Simulation summary

Q: What does HSE06 hybrid DFT give for nitrogen substituting for oxygen in amorphous gallium zinc oxide with Ga:Zn = 2:1 (remark: a learned potential made the glass; not checked against measurements, and a related check on crystals missed)?
A: The σ of ε(+1/-1) over sites is 0.22 eV and the σ[ε(+1/-1) − EV] over sites is 0.29 eV.